At the MACE-MPA-0 (machine-learned potential) level, orthorhombic In2AlSb2As(010) surface (Imm2) (film thickness 6.6 Å) shows a surface energy σ of 0.39 J/m^2.
At the PET-MAD-S 1.6 (machine-learned potential) level, the (11-20) surface of rhombohedral Sb (R-3m) (8.7 Å film) shows a surface energy σ of 0.42 J/m^2.
According to PBE, monoclinic ordered In0.5Al0.5Sb(010) surface (Cm) (film thickness 8.6 Å) has a surface energy σ of 0.28 J/m^2.
According to PBE+D3(BJ), trigonal ordered Cd0.5Hg0.5Se(11-20) surface (P3m1) (film thickness 6.6 Å) (remark: doubtful: it includes the strain energy of another functional's geometry) has a surface energy σ of 0.36 J/m^2.
At the PW91 level, rhombohedral InBP2(11-20) surface (R3m) (film thickness 7.4 Å) (remark: doubtful: it includes the strain energy of another functional's geometry) shows a surface energy σ of 0.08 J/m^2.
According to TPSS, orthorhombic LiSrSb(010) surface (Pnma) (film thickness 9.5 Å) (remark: doubtful: it includes the strain energy of another functional's geometry) has a surface energy σ of 0.65 J/m^2.
According to PBE, monoclinic ordered HgSe0.4Te0.6(100) surface (C2) (film thickness 15.4 Å) has a surface energy σ of 0.20 J/m^2.
At the PBE level, the (0001) surface of ilmenite-type LiNbO3 (R-3) (18.9 Å film) (remark: doubtful: it includes the strain energy of another functional's geometry) shows a surface energy σ of 0.24 J/m^2.
At the rev-vdW-DF2 level, B2 YRh(110) surface (film thickness 9.6 Å) (remark: doubtful: it includes the strain energy of another functional's geometry) shows a surface energy σ of 1.49 J/m^2.
According to PBE, the (0001) surface of ilmenite-type ZnSnO3 (R-3) (9.5 Å film) has a surface energy σ of 0.35 J/m^2.
According to r²SCAN, orthorhombic NiAl2(001) surface (Immm) (film thickness 8.0 Å) (remark: doubtful: it includes the strain energy of another functional's geometry) has a surface energy σ of 1.80 J/m^2.
According to EAM (force field), the (001) surface of TaNi2 (I4/mmm) (7.8 Å film) has a surface energy σ of 1.69 J/m^2.